Ti3ZrN4 (Cmmm, orthorhombic) | DFT (r2SCAN) | density 5.94 g/cm3 | signed distance to the hull of all other phases (positive above) 53 meV atom⁻¹ | crystal binding energy relative to isolated atoms 6.75 eV atom⁻¹ | DOS at the Fermi level 0.42 per eV per atom
GdY2Sc2ZrO12 (Cm, monoclinic) | PBE0 | density 5.48 g/cm3 | signed distance to the hull of all other phases (positive above) 166 meV atom⁻¹